hybrid DFT (HSE06) run on Zr₈Mo₄O₁₆(NO₄)(PO₄)₇ (P1, #1) finished: magnetic moment = 0.00 μ_B/atom
r²SCAN+rVV10 run on La₂SbBr₂ (R3̄m, #166) finished: calculated density = 5.34 g/cm^3, energy above the convex hull of competing phases = 12 meV/atom, E_coh = 4.71 eV/atom, DOS(E_F) = 0.37 per eV per atom
DFT (r2SCAN) run on Zr₂TcRu (Fm3̄m, #225), (110) surface finished: surface energy = 2.46 J/m²
the study of adsorption in the RPA (on RPBE's orbitals and structures) run on PrMgGe (I4/mmm, #139), (001) surface finished: RPA energy of CO bound to a single surface atom minus that at its lowest-energy other site = 0.15 eV